First-principles data

According to DFT (r2SCAN), Te substituting for B in Ga3BAs4 (P1) (1 in 4) has a net spin moment of the cell of 1 μB and a largest spin moment on one atom of 0.238 μB. According to rVV10, oxygen at the fluorine position in NiS6F2 (C2/m, #12) (site fraction 1/8) has a net spin moment of the cell of 1 μB and a largest spin moment on one atom of 0.483 μB. At the r2SCAN+rVV10 level, selenium at the bromine position in PtBr2I2 (C2/m, #12) (site fraction 1/10) shows a net spin moment of the cell of 1 μB and a largest spin moment on one atom of 0.578 μB. According to r2SCAN+rVV10, aluminum at the vanadium position in shcherbinaite (divanadium pentoxide) (site fraction 1/8) has a net spin moment of the cell of 2 μB and a largest spin moment on one atom of 1.406 μB. According to PBEsol+U+SOC, a neutral chlorine interstitial in caesium tetrachloroferrate(III) (Pnma, #62) (supercell of 24 atoms) has a net spin moment of the cell of 18.99 μB, a largest spin moment on one atom of 4.050 μB and a largest orbital moment on one atom, in size of 0.041 μB. According to DFT (r2SCAN), nickel at the niobium position in fergusonite yttrium orthoniobate (site fraction 1/4) has a net spin moment of the cell of 1 μB and a largest spin moment on one atom of 0.321 μB. At the DFT (PBEsol) level, a neutral aluminum vacancy defect (next to 3 As and 1 Sb) in Al6PAs4Sb (Pm, #6) (supercell of 24 atoms) (remark: doubtful) shows a net spin moment of the cell of 0.153 μB and a largest spin moment on one atom of 0.032 μB. At the DFT (PBEsol) level, bismuth at the magnesium position in MgKRbCl4 (I4mm, #107) (site fraction 1/5) shows a net spin moment of the cell of 1 μB and a largest spin moment on one atom of 0.341 μB. According to DFT (r2SCAN), a neutral iodine vacancy defect (site 1 of 4) in FeRb2I4 (P21, #4) (supercell of 28 atoms) has a net spin moment of the cell of 15 μB and a largest spin moment on one atom of 3.438 μB. At the hybrid DFT (HSE06) level, scandium at the calcium position in rock-salt burnt lime (Fm-3m, #225) (6.25% Sc substitution) (remark: doubtful) shows a net spin moment of the cell of 0.250 μB and a largest spin moment on one atom of 0.103 μB. At the DFT (LDA) level, bismuth at the silicon position (site 2 of 7) in 21R-carborundum (4.76% Bi substitution) (remark: doubtful) shows a net spin moment of the cell of 0.250 μB and a largest spin moment on one atom of 0.040 μB. At the N12 level, a neutral sulfur vacancy defect in Mo2SSe2Te (P-6m2, #187) (supercell of 36 atoms) (remark: doubtful: the moment doesn't fit the electron count, so bands are partly filled on this k-mesh) shows a net spin moment of the cell of 0.857 μB and a largest spin moment on one atom of 0.200 μB. At the r2SCAN+D3(BJ) level, chlorine at the oxygen position (2-fold site) in CaP2O4H4 (C2/c, #15) (site fraction 1/16) shows a net spin moment of the cell of 1 μB and a largest spin moment on one atom of 0.177 μB. At the DFT (r2SCAN) level, Au substituting for Pd in a sheet of PdGeS3 (1 in 4) (remark: doubtful) shows a net spin moment of the cell of 0.000 μB and a largest spin moment on one atom of 0.000 μB. At the DFT (r2SCAN) level, a neutral magnesium vacancy defect (site 2 of 2) in Zn2CdMg2Se5 (P1, #1) (supercell of 30 atoms) shows a net spin moment of the cell of 1.966 μB and a largest spin moment on one atom of 0.341 μB. According to optB86b-vdW, a neutral Ga vacancy (site 3 of 4) in Ga4Al2BP7 (R3m) (56-atom cell) (remark: doubtful) has a net spin moment of the cell of 1.06 μB. At the DFT (r2SCAN) level, lanthanum at the barium position in BaLiP (P-6m2, #187) (site fraction 1/8) (remark: doubtful: the moment doesn't fit the electron count, so bands are partly filled on this k-mesh) shows a net spin moment of the cell of 0.872 μB and a largest spin moment on one atom of 0.159 μB. According to mBJ, phosphorus at the selenium position (site 2 of 6) in Zn2CdMg3Se6 (Cm, #8) (site fraction 1/18) has a net spin moment of the cell of 1 μB and a largest spin moment on one atom of 0.334 μB. At the DFT (r2SCAN) level, mercury at the gallium position (site 1 of 3) in AlGa5N6 (Pmm2, #25) (site fraction 1/20) (remark: doubtful: the moment doesn't fit the electron count, so bands are partly filled on this k-mesh) shows a net spin moment of the cell of 0.778 μB and a largest spin moment on one atom of 0.170 μB. At the DFT (PBEsol) level, hafnium at the silver position in chalcopyrite silver thioaluminate (site fraction 1/8) (remark: doubtful: the moment doesn't fit the electron count, so bands are partly filled on this k-mesh) shows a net spin moment of the cell of 2.704 μB and a largest spin moment on one atom of 0.815 μB. At the mTASK level, As substituting for Se (site 2 of 3) in Cs2P2MnSe6 (P21/c) (8.33% As) shows a net spin moment of the cell of 9 μB and a largest spin moment on one atom of 4.630 μB. According to DFT (PBEsol), sulfur at the oxygen position in K2H2MnOF5 (P21/m, #11) (site fraction 1/4) (remark: not the ground state) has a net spin moment of the cell of 16 μB and a largest spin moment on one atom of 3.329 μB. At the r2SCAN+D3(BJ) level, P substituting for S (1-fold site) in Bi2OS2 (P4/nmm) (5% P) shows a net spin moment of the cell of 1 μB and a largest spin moment on one atom of 0.491 μB. At the hybrid DFT (HSE06) level, indium at the tantalum position in RuTaBa2O6 (Fm-3m, #225) (site fraction 1/4) shows a net spin moment of the cell of 6 μB and a largest spin moment on one atom of 1.258 μB. According to DFT (PBEsol), a neutral nickel-on-manganese antisite in NiMnAc2O6 (C2/m, #12) (supercell of 40 atoms) (remark: doubtful: the moment doesn't fit the electron count, so bands are partly filled on this k-mesh) has a net spin moment of the cell of 15.67 μB and a largest spin moment on one atom of 2.687 μB. According to vdW-DF, chromium at the molybdenum position in MoNb2Si2 (P4/mbm, #127) (site fraction 1/6) (remark: doubtful) has a net spin moment of the cell of 1.824 μB. According to DFT (r2SCAN), a neutral indium-on-phosphorus antisite (next to 1 Al and 3 In) in Al3InP3As (R3m, #160) (supercell of 32 atoms) (remark: doubtful) has a net spin moment of the cell of 0.222 μB and a largest spin moment on one atom of 0.025 μB. At the hybrid DFT (HSE06) level, ruthenium at the lithium position in LiNbO3-type lithium metatantalate (site fraction 1/8) (remark: doubtful) shows a net spin moment of the cell of 0.250 μB and a largest spin moment on one atom of 0.038 μB. At the r2SCAN+rVV10 level, boron at the germanium position in GeCu2O4 (C2/c, #15) (site fraction 1/4) (remark: doubtful) shows a net spin moment of the cell of 0.108 μB and a largest spin moment on one atom of 0.608 μB. According to DFT (PBEsol), a neutral titanium vacancy defect (site 1 of 3) in Ti3GeO8 (P2, #3) (supercell of 24 atoms) has a net spin moment of the cell of 4 μB and a largest spin moment on one atom of 0.460 μB. According to r2SCAN+rVV10, Ag substituting for Pt in PtN2O2 (R-3m) (1 in 7) has a net spin moment of the cell of 3 μB and a largest spin moment on one atom of 0.700 μB. According to DFT (r2SCAN), a neutral Al vacancy (site 1 of 2) in ZnAl2SnO6 (R3) (40-atom cell) has a net spin moment of the cell of 3 μB and a largest spin moment on one atom of 0.484 μB.